First-principles data

HfScN2 in R-3m, no. 166, iridium dissolved at low concentration by DFT-r2SCAN -> enthalpy of dissolution per Ir atom 3.65 eV, enthalpy of solution of Ir at saturation 3.98 eV, change in supercell volume due to one Ir atom 16.9 Å3
Co8Mn3Si5 in Pm-3m, no. 221, iridium dissolved at low concentration by DFT-r2SCAN -> enthalpy of dissolution per Ir atom -0.60 eV, enthalpy of solution of Ir at saturation 0.48 eV, change in supercell volume due to one Ir atom 6.3 Å3
Hf5N2 in C2/c, no. 15, iridium dissolved at low concentration by DFT-r2SCAN -> enthalpy of dissolution per Ir atom 0.57 eV, enthalpy of solution of Ir at saturation 2.91 eV, change in supercell volume due to one Ir atom 19.0 Å3
Ti2GeSi3 in Pmmn, no. 59, iridium dissolved at low concentration by DFT-r2SCAN -> enthalpy of dissolution per Ir atom -0.83 eV, enthalpy of solution of Ir at saturation 0.86 eV, change in supercell volume due to one Ir atom 1.1 Å3